Simulation summary

1. Mo monomer on W(110) with a quarter of the first-layer atoms replaced by Pd: transition-state theory on PBEsol with r2SCAN+rVV10's prefactor (remark: not checked against measurements; the added element's arrangement is assumed) rate per path of hopping in the easiest direction (25 °C) 1.9e-10 s⁻¹, rate per path of hopping in the easiest direction (100 °C) 5.7e-06 s⁻¹, rate per path of hopping in the easiest direction (250 °C) 0.71 s⁻¹, rate per path of hopping in the easiest direction (400 °C) 470 s⁻¹